Within DFT-r2SCAN, YRhZn (space group Pnma) is found to have a mean Bader effective charge QB of Y of 1.65 e, a mean Bader effective charge QB of Rh of -1.53 e and a mean Bader effective charge QB of Zn of -0.12 e.
Within r²SCAN+U, Ba₂Fe(BO₃)₂ (space group P1̄) is found to have a mean Bader effective charge QB of Ba of 1.61 e, a mean Bader effective charge QB of Fe of 1.51 e, a mean Bader effective charge QB of B of 2.39 e and a mean Bader effective charge QB of O of -1.58 e.
LiTaSiO5 (space group P21/c) was studied in DFT-r2SCAN, where its mean Bader effective charge QB of Li equals 0.91 e, its mean Bader effective charge QB of Ta equals 3.12 e, its mean Bader effective charge QB of Si equals 3.33 e and its mean Bader effective charge QB of O equals -1.47 e.
Ca₂Ni₃PdGe₄ (space group P4̄m2) was studied in DFT-r2SCAN, where its mean Bader effective charge QB of Ca equals 1.40 e, its mean Bader effective charge QB of Ni equals -0.42 e, its mean Bader effective charge QB of Pd equals -0.66 e and its mean Bader effective charge QB of Ge equals -0.22 e.
Co₃Mn₃Nb₂O₁₆ (space group P1) was studied in r²SCAN+U, where its mean Bader effective charge QB of Co equals 1.58 e, its mean Bader effective charge QB of Mn equals 2.00 e, its mean Bader effective charge QB of Nb equals 2.87 e and its mean Bader effective charge QB of O equals -1.03 e.
HfTi₆Nb (space group Amm2) was studied in DFT-r2SCAN, where its mean Bader effective charge QB of Hf equals -0.31 e, its mean Bader effective charge QB of Ti equals 0.34 e and its mean Bader effective charge QB of Nb equals -1.75 e.
Ti₂Co₂Zn (space group P4/mbm) was studied in DFT-r2SCAN, where its mean Bader effective charge QB of Ti equals 1.31 e, its mean Bader effective charge QB of Co equals -1.20 e and its mean Bader effective charge QB of Zn equals -0.22 e.
Within DFT-r2SCAN, Ba₆Rh₂Te (space group P3̄1m) is found to have a mean Bader effective charge QB of Ba of 0.93 e, a mean Bader effective charge QB of Rh of -2.01 e and a mean Bader effective charge QB of Te of -1.57 e.
Within DFT-r2SCAN, Nb14MoIr (space group P4/mmm) is found to have a mean Bader effective charge QB of Nb of 0.19 e, a mean Bader effective charge QB of Mo of -0.70 e and a mean Bader effective charge QB of Ir of -1.96 e.
Y₅MgRh₄ (space group P4/mmm) was studied in DFT-r2SCAN, where its mean Bader effective charge QB of Y equals 1.53 e, its mean Bader effective charge QB of Mg equals -0.43 e and its mean Bader effective charge QB of Rh equals -1.80 e.
Sr4Fe4O11 (space group Pnnm) was studied in r²SCAN+U, where its mean Bader effective charge QB of Sr equals 1.62 e, its mean Bader effective charge QB of Fe equals 1.87 e and its mean Bader effective charge QB of O equals -1.27 e.
C₂₂H₂₄Cd₂N₁₀O₁₂S₂ (space group P1̄) was studied in r²SCAN+rVV10, where its mean Bader effective charge QB of Cd equals 1.33 e, its mean Bader effective charge QB of C equals 0.27 e, its mean Bader effective charge QB of O equals -0.57 e, its mean Bader effective charge QB of N equals -0.44 e, its mean Bader effective charge QB of H equals 0.11 e and its mean Bader effective charge QB of S equals 0.04 e.